When Ir2NiO6 (P42/mnm) is calculated with HSE06 hybrid DFT (remark: doubtful: it includes the strain energy of another functional's geometry), the formation enthalpy is -0.8 eV/atom.

When a neutral germanium vacancy defect (site 2 of 2) in tetragonal BaIr<sub>4</sub>Ge<sub>6</sub> (I-42m) (relative to the pure elements, supercell of 33 atoms) is calculated with HSE06 hybrid DFT (remark: doubtful: it includes the strain energy of another functional's geometry), the defect formation energy is 1.2 eV.